Calculated properties

1. α-cristobalite SiO2(101) with 4.9 single silanols per nm², surface O atom (bonded to H and Si, and to Hf of the adsorbate; 0.1 Å above the adsorbate-free surface's top heavy atom; one of 2 alike) beside intact adsorbed HfF4, coverage 0.61 per nm²: r2SCAN on r2SCAN+rVV10 geometries ground-state Bader charge of O -1.48 e, Q_Bader of O (final state, incl. core-hole charge) -0.86 e, range of initial-state O 1s core-level shifts among like atoms (max − min) 0.23 eV
2. baddeleyite-type hafnium oxide, carbon-hydrogen pair (C_O–H_i), charge state +1, at the O site coordinated by 3 Hf at 2.04–2.14 Å: r2SCAN meta-GGA Q_O (Bader, single atom at r = 3.3 Å from the defect centre) -1.30 e, Q_Hf (Bader, single atom at r = 3.6 Å from the defect centre) 2.65 e, Q_O (Bader, single atom at r = 4.2 Å from the defect centre) -1.35 e, Q_O (Bader, single atom at r = 4.7 Å from the defect centre) -1.34 e, Q_O (Bader, single atom at r = 5.0 Å from the defect centre) -1.34 e
3. corundum (alumina), palladium substitutional on aluminum, defect charge of -3: r2SCAN meta-GGA Q_O (Bader, single atom at r = 4.2 Å from the defect centre) -1.66 e